Compound; Case; Theory; Remark; Result
the aqueous cleavage of the Ti-O bond of TiF3-OSi(OH)3 (a cluster model of a silicate of Ti) by HF; 3 further explicit waters, etchant at 1 mol/L, a path on which the metal first binds the new group; PBE0-D3(BJ)/SMD//B3LYP-D4; "this method missed its lab check; includes the metal's uptake of water; the metal may hold too few waters; forms with a further bridge, which can be much lower, were left out"; "Gibbs energy of the reactant complex relative to the separated reactants (25 °C) -24.4 kJ/mol; Gibbs energy of the first transition state relative to the separated reactants (Ti-F forms and H transfer, 25 °C) 0.1 kJ/mol; Gibbs energy of the first intermediate relative to the separated reactants (with the bond whole and a new group other than water on the metal, 25 °C) -29.5 kJ/mol; Gibbs energy of the second intermediate relative to the separated reactants (with the bond whole and a new group other than water on the metal, 25 °C) -38.3 kJ/mol; Gibbs energy of the third transition state relative to the separated reactants (Ti-O breaks, 25 °C) -5.4 kJ/mol; Gibbs energy of the product complex relative to the separated reactants (25 °C) -35.2 kJ/mol"
the aqueous cleavage of the Zr-O bond of Zr(OH)3-OZr(OH)3 (a cluster model of ZrO2) by HF; no further explicit waters, etchant at 1 mol/L, a path on which the metal first binds the new group; ωB97M-V/SMD//B3LYP-D4; "this method missed its lab check; includes the metal's uptake of water; the metal may hold too few waters; forms with a further bridge, which can be much lower, were left out"; "Gibbs energy of the reactant complex relative to the separated reactants (25 °C) -14.1 kJ/mol; Gibbs energy of the first transition state relative to the separated reactants (Zr-F forms and H transfer, 25 °C) -10.9 kJ/mol; Gibbs energy of the first intermediate relative to the separated reactants (with the bond whole and a new group other than water on the metal, 25 °C) -75.8 kJ/mol; Gibbs energy of the second transition state relative to the separated reactants (H transfer, 25 °C) -11.2 kJ/mol; Gibbs energy of the second intermediate relative to the separated reactants (with the bond whole and a new group other than water on the metal, 25 °C) -57.8 kJ/mol; Gibbs energy of the third transition state relative to the separated reactants (Zr-O breaks, 25 °C) -20.6 kJ/mol"
Si–O bond-breaking step in the wet etching of SiO2 (modeled by the Si(OH)2F-OSiH3 cluster) by aqueous HF with acetic acid; 3 further explicit waters, etchant at 1 mol/L, its parts already together, associative path; r2SCAN-D4/SMD//B3LYP-D4; this method missed its lab check; Gibbs energy of the reactant complex relative to the separated reactants (25 °C) 7.4 kJ/mol
the aqueous cleavage of the Ge-N bond of GeF3-NHGe(OH)3 (a cluster model of the oxidised surface of a nitride of Ge) by HF; 3 further explicit waters, etchant at 1 mol/L, associative path; r2SCAN-D4/SMD//B3LYP-D4; this method missed its lab check; "Gibbs energy of the reactant complex relative to the separated reactants (25 °C) 15.0 kJ/mol; Gibbs energy of the first transition state relative to the separated reactants (Ge-O forms and H transfer, 25 °C) 18.6 kJ/mol; Gibbs energy of the first intermediate relative to the separated reactants (adduct, 25 °C) -9.0 kJ/mol; Gibbs energy of the second intermediate relative to the separated reactants (adduct, 25 °C) -5.2 kJ/mol; Gibbs energy of the third intermediate relative to the separated reactants (adduct, 25 °C) -32.7 kJ/mol; Gibbs energy of the fourth transition state relative to the separated reactants (Ge-F forms and H transfer, 25 °C) -22.1 kJ/mol"
the aqueous oxidation of the Si-H bond of Si(OH)-H on an edge of a ten-atom cage cut from silicon and capped with H, as on a (100) face (a cluster model of silicon) by H2O2 with HCl; 3 further explicit waters, etchant at 1 mol/L, its parts already together, multistep oxidation; LC-ωPBE-D3(BJ)/SMD//B3LYP-D4; this method missed its lab check; "Gibbs energy of the reactant complex relative to the separated reactants (25 °C) 20.9 kJ/mol; Gibbs energy of the first transition state relative to the separated reactants (Si-O forms and H transfer, 25 °C) 42.5 kJ/mol; Gibbs energy of the first intermediate relative to the separated reactants (adduct, 25 °C) 32.8 kJ/mol; Gibbs energy of the second intermediate relative to the separated reactants (adduct, 25 °C) 42.4 kJ/mol; Gibbs energy of the third transition state relative to the separated reactants (H-O forms, Si-H breaks, O-O breaks and 2 H transfers, 25 °C) 123.2 kJ/mol; Gibbs energy of the product complex relative to the separated reactants (25 °C) -433.0 kJ/mol"
Si-H bond of Si(OSiH3)3-H, a model cluster for native silicon oxide, oxidized by aqueous H2SO5; 3 further explicit waters, etchant at 1 mol/L, its parts already together, multistep oxidation; PBE0-D3(BJ)/SMD//B3LYP-D4; this method missed its lab check; "Gibbs energy of the reactant complex relative to the separated reactants (25 °C) 29.3 kJ/mol; Gibbs energy of the intermediate relative to the separated reactants (adduct, 25 °C) 83.1 kJ/mol; Gibbs energy of the second transition state relative to the separated reactants (H-O forms, Si-H breaks, O-O breaks and 2 H transfers, 25 °C) 108.2 kJ/mol; Gibbs energy of the product complex relative to the separated reactants (25 °C) -431.5 kJ/mol"
the aqueous cleavage of the Ti-O bond of Ti(OH)3-OSi(OH)3 (a cluster model of a silicate of Ti) by H3PO4; 3 further explicit waters, etchant at 1 mol/L, a path on which the metal first binds the new group; LC-ωPBE-D3(BJ)/SMD//B3LYP-D4; "this method missed its lab check; includes the metal's uptake of water; the metal may hold too few waters; forms with a further bridge, which can be much lower, were left out"; "Gibbs energy of the reactant complex relative to the separated reactants (25 °C) -15.4 kJ/mol; Gibbs energy of the first intermediate relative to the separated reactants (with the bond whole and a new group other than water on the metal, 25 °C) -35.9 kJ/mol; Gibbs energy of the second transition state relative to the separated reactants (Ti-O forms, 25 °C) -4.0 kJ/mol; Gibbs energy of the second intermediate relative to the separated reactants (with the bond whole and a new group other than water on the metal, 25 °C) -36.2 kJ/mol; Gibbs energy of the third transition state relative to the separated reactants (H transfer, 25 °C) -10.3 kJ/mol"
H3O⁺ acid hydrolysis of the Si-H bond in Si(SiH3)2(OH)-H in aqueous solution (Si cluster model); 3 further explicit waters, etchant at 1 mol/L, direct path with no adduct; ωB97M-V/C-PCM//B3LYP-D4; "this method missed its lab check; probably too high, as the hydronium must stay beside the bond"; "Gibbs energy of the reactant complex relative to the separated reactants (25 °C) 32.9 kJ/mol; Gibbs energy of the transition state relative to the separated reactants (Si-O forms, Si-H breaks and 2 H transfers, 25 °C) 118.5 kJ/mol; Gibbs energy of the product complex relative to the separated reactants (25 °C) -36.0 kJ/mol"